r2SCAN meta-GGA gives ThPtRa2O6 [Fm-3m] a highest ν_NQR(O) of 1.81 MHz.
r²SCAN+rVV10 gives YCaAsSe [R3m] a highest ν_NQR(As) of 5.97 MHz, a V_zz(Se) of -1.44 ×10²¹ V/m² and a Se quadrupolar asymmetry parameter η_Q of 0.00.